Task: estimate the transition-state theory on optB88-vdW//r²SCAN+rVV10 result for the reaction C6H15OSi* + H2O → C6H16OSi + OH* at a full inhibitor layer of butyl(dimethylamino)dimethylsilane (bound by SiMe2(nBu)(NMe2) + H* → SiC6H15* + C2H7N; 2.5 per nm²) on amorphous HfO$_{2}$ with 6.7×10¹⁴ OH/cm² (surface cell area 1.19 nm², p = 10 Pa) (remark: r2SCAN+rVV10 missed its lab check on layers' densities and losses; crowded by its periodic images; one patch of a glass that a learned potential made; other bonds change too; the loss may only thin the layer).
Answer: log10 of the net rate per site in s⁻¹ at 150 °C, for this reaction in the absence of competing ones -2.1, log10 of the net rate per site in s⁻¹ at 250 °C, for this reaction in the absence of competing ones -0.2, log10 of the net rate per site in s⁻¹ at 350 °C, for this reaction in the absence of competing ones 1.1 and log10 of the net rate per site in s⁻¹ at 450 °C, for this reaction in the absence of competing ones 2.0

Task: estimate the optB88-vdW//r²SCAN+rVV10 result for the reaction C3H9Si* + HNMe2 → C5H15NSi + H* (HNMe2 = dimethylamine) at a full inhibitor layer of (dimethylamino)trimethylsilane (bound by SiMe3(NMe2) + H* → SiC3H9* + C2H7N; 0.7 per nm²) on methyl-terminated amorphous SiO$_{2}$ with residual OH (2.8 Si-CH$_{3}$ and 1.4 OH per nm²), a model of SiOCH (1.45 nm² surface unit cell) (remark: r2SCAN+rVV10 missed its lab check on layers' densities and losses; one patch of a glass that a learned potential made; the slab may have a lower form).
Answer: reaction energy from the separated reactants to the adsorbed products 0.18 eV, reaction energy to the fully separated products, referenced to the separated reactants 1.09 eV and gaseous product desorption energy 0.91 eV